Calculated properties

Calculations on an O atom (bonded to 2 Ga and 1 Zn; 3.66 Å from the defect) at interstitial H (charge +1; as a hydroxyl; nearest metals Zn at 2.5 Å, Zn at 2.5 Å, In at 2.6 Å, Zn at 2.7 Å and Ga at 3.1 Å) in amorphous InGaZnO4 with HSE06 on r2SCAN geometries (remark: such values missed their lab check; a learned potential made the glass; includes a lasting rearrangement of the glass) yield a ¹⁷O QCC (C_Q) of 5.34 MHz.